Calculations on gallium diffusion by exchange with a vacancy in tungsten carbide [P-6m2, #187] (on the C sublattice, in a pair with one C vacancy) with r2SCAN (remark: not checked against measurements) yield a solute–vacancy binding energy (positive = attractive) of 0.40 eV.
Calculations on interstitial Al in alpha-Al2O3 [R-3c] (net spin 1 μB at charge 0 and 0 μB at charge -1, in a metastable form at charge -1) with HISS + one-dimensional multiphonon theory with HSE06 coupling (remark: the carrier changes its orbital on the way; such values missed their lab check badly, and real capture can be far faster) yield an electron-capture cross section of the 0 charge state at 300 K, direct multiphonon process of 8.5e-15 cm².